Task: estimate the PBEsol result for RuNiAl2 [P4/mmm].
Answer: density of states within about 0.4 eV of the Fermi level 0.371 states/eV per atom, shear modulus (Hill average) 108.7 GPa, Young's modulus (Hill average) 274.4 GPa, elastic constant C11 303.5 GPa, elastic constant C12 140.5 GPa and elastic constant C13 126.4 GPa

Task: estimate the PBE result for a (100) film of TiAl4 (about 11 Å thick ({210} on the underlying cubic axes)).
Answer: lattice constant a 3.279 Å, lattice constant b 6.842 Å, mean distance to the nearest neighbour 2.728 Å and height between the outermost atoms 10.04 Å

In the lab, Au (Fm-3m) shows a mean surface energy of 1.39 J/m² (at the melting point).
Q: What does EAM (force field) give for the (001) surface of Au [Fm-3m] (4.1 Å film)?
A: The surface energy is 0.88 J/m2.

Task: estimate the r²SCAN+D3(BJ)-ATM result for a neutral Sc vacancy defect (Vac_Sc) (site 1 of 4) in monoclinic scandium indium nitride Sc₃InN₄ [C2/m] (32-atom supercell).
Answer: calculated widest gap near the Fermi level 1.717 eV and calculated gap between filled and empty levels 0.000 eV